Computed values

Q: What does r2SCAN meta-GGA give for Ba2WO5 (space group Pnma) (+3.6% uniaxial strain along [100])?
A: The lowest ω_opt(Γ) (< 0 if imaginary) is -63.59 cm⁻¹, the ε∞ (isotropic average) is 4.149 and the n_avg (long-wavelength limit, mean over directions) is 2.037.

Q: What does DFT (PBEsol) give for AsNiSc (space group #216) (on the lattice of ScPdAs)?
A: The lowest ω_opt(Γ) (< 0 if imaginary) is 154.3 cm⁻¹.

Q: What does SOGGA give for ScAlN2 (space group P4/nmm) (at 4.5 GPa)?
A: The lowest ω_opt(Γ) (< 0 if imaginary) is 198.9 cm⁻¹.

Task: estimate the DFT (PBEsol) result for CsNaSe (space group #129) (on the lattice of RbNaSe).
Answer: lowest ω_opt(Γ) (< 0 if imaginary) 53.07 cm⁻¹, ε∞ (isotropic average) 4.338, n_avg (long-wavelength limit, mean over directions) 2.083 and birefringence (ne − no) 0.003

Task: estimate the EAM (force field) result for TiW6 (space group #166).
Answer: lowest ω_opt(Γ) (< 0 if imaginary) 129.0 cm⁻¹

Task: estimate the PET-MAD-S 1.6 (machine-learned potential) result for Al4As2NP (space group #111).
Answer: lowest ω_opt(Γ) (< 0 if imaginary) 121.8 cm⁻¹

Q: What does vdW-DF-cx give for RhWZr2 (space group #123)?
A: The lowest ω_opt(Γ) (< 0 if imaginary) is 118.9 cm⁻¹.

Q: What does DFT (PBEsol) give for Ca5OSb2Te (space group #123)?
A: The lowest ω_opt(Γ) (< 0 if imaginary) is 44.31 cm⁻¹.